Computed values

| Formula | Space group | Case | Method | Remark | Result |
|---|---|---|---|---|---|
| tetragonal rutile SnO2 | - | Si_Sn defect, charge +1, spin 1/2, about C2v symmetry, nucleus: Si with 5 O at 1.74 to 1.82 Å, part of the defect, 2.13 Å from the atom with the most spin | r2SCAN on HSE06 geometries | - | atomic spin population (Voronoi partitioning) -0.011 electrons |
| bixbyite In2O3 | Ia-3 | Cu on In's site, charge 0, spin 1, on the In site with 6 O at a mean 2.18 Å, about S6 symmetry, nucleus: In with 6 O at 2.13 to 2.24 Å, 3.81 Å from the atom with the most spin, mean of 6 alike | PBEsol on HSE06 geometries | - | atomic spin population (Voronoi partitioning) 0.003 electrons |
| β-Si3N4 | - | (Si_N + O_i) complex, charge 0, spin 1/2, on the N site with 3 Si at a mean 1.74 Å, about C1 symmetry, nucleus: Si with 1 N at 2.07 Å and 1 Si at 2.27 Å, part of the defect and with the most spin | hybrid DFT (HSE06) | this charge is never the stable one | atomic spin population (Voronoi partitioning) 0.636 electrons; l = 0 projected spin population in the atom's PAW sphere 0.004 electrons; p-orbital spin population in the atom's PAW sphere 0.252 electrons; d-projected spin magnetization within the atom's PAW sphere 0.004 electrons |
| zincblende SiGe | - | V_Ge defect, an ordered alloy, charge -1, spin 1/2, about Cs symmetry, nucleus: Si with 3 Ge at 2.42 to 2.46 Å, with the most spin | PBEsol on HSE06 geometries | a lower, rearranged state exists; the state is in doubt; the ground state is unsure | atomic spin population (Voronoi partitioning) 0.204 electrons |
| Si | - | Zn_Si defect, charge -1, spin 1/2, about Cs symmetry, nucleus: Si with 4 Si at 2.35 to 2.36 Å, 3.8 Å from the atom with the most spin | hybrid DFT (HSE06) | - | atomic spin population (Voronoi partitioning) 0.030 electrons; l = 0 projected spin population in the atom's PAW sphere 0.002 electrons; p-orbital spin population in the atom's PAW sphere 0.013 electrons; d-projected spin magnetization within the atom's PAW sphere 0.001 electrons |
| α-quartz SiO2 | - | Fe_Si defect, charge -2, spin 2, about C2 symmetry, nucleus: Fe with 4 O at 1.95 Å, part of the defect and with the most spin | DD-PBE0 on HSE06 geometries | - | atomic spin population (Voronoi partitioning) 3.749 electrons |
| sinoite (Si2N2O) | - | (O_N + V_Si) complex, charge 0, spin 1/2, about C1 symmetry, nucleus: Si with 1 O at 1.62 Å and 3 N at 1.70 to 1.89 Å, 3.08 Å from the atom with the most spin | r2SCAN on HSE06 geometries | - | atomic spin population (Voronoi partitioning) 0.018 electrons |
| monoclinic HfO2 | P21/c | Sn on Hf's site, charge +1, spin 1/2, about C1 symmetry, nucleus: Sn with 7 O at 2.03 to 2.33 Å, part of the defect, 2.16 Å from the atom with the most spin | r2SCAN on HSE06 geometries | - | atomic spin population (Voronoi partitioning) -0.006 electrons |
| HfZrO4 | Pc | Al on Zr's site next to a vacancy of O, polar orthorhombic phase, Hf and Zr in alternate (001) planes, charge +2, spin 1/2, on the O site with 2 Hf and 2 Zr at a mean 2.19 Å, about C1 symmetry, nucleus: Hf with 6 O at 2.00 to 2.21 Å, 3.26 Å from the atom with the most spin | DD-PBE0 on HSE06 geometries | - | atomic spin population (Voronoi partitioning) -0.004 electrons |
| 4H-SiC | P6_3mc | (B_C + F_i) complex, 4H polytype, charge +1, spin 1/2, on the quasi-cubic site of C, about Cs symmetry, nucleus: Si with 3 C at 1.84 to 1.87 Å and 1 B at 2.08 Å, 2.08 Å from the atom with the most spin | DD-PBE0 on HSE06 geometries | - | atomic spin population (Voronoi partitioning) 0.141 electrons |
| ZnO | - | (Cu_Zn + V_Zn) complex, charge -2, spin 1/2, about Cs symmetry, nucleus: Cu with 4 O at 1.82 to 2.08 Å, part of the defect and with the most spin | r2SCAN on HSE06 geometries | - | atomic spin population (Voronoi partitioning) 0.658 electrons |
| hafnon (HfSiO4) | - | Si_Hf defect, charge +2, spin 1, about C1 symmetry, nucleus: Si with 4 O at 1.57 to 1.67 Å, 3.29 Å from the atom with the most spin | PBEsol on HSE06 geometries | a lower, rearranged state exists | atomic spin population (Voronoi partitioning) -0.012 electrons |